First-principles data

According to r²SCAN+rVV10, the band of the Si-O stretch of OH bonded to Hf and Si (one mode per cell) at the reacting site after the step O-Hf(C5H5)(OH)2* + H2O → O-Hf(OH)3* + CpH (earlier: HfCp(NMe2)3 binds at O-H and loses NMe2 as HNMe2, then H2O replaces the grafted group's NMe2 with OH, releasing HNMe2 (twice)) on alpha-cristobalite SiO2 (101) surface carrying 4.9 × 10¹⁴ single silanols/cm² (1.6 nm² cell) (remark: not checked against measurements; the product may have lower forms) has a per-cell infrared absorption intensity for light polarized normal to the surface of 7.3 km/mol.